DFT results

We ran r2SCAN on oxygen vacancy with incorporated nitrogen near the interface between amorphous HfO₂ and the amorphous InGaZn₄O₇ beneath it (distance from interface 1 into the amorphous HfO₂: 0.2 Å) (remark: one site in one model; not checked against measurements) and found that its binding energy Eb referenced to an isolated N atom, positive for a bound state, with the defect charge unchanged at 0 is 5.62 eV.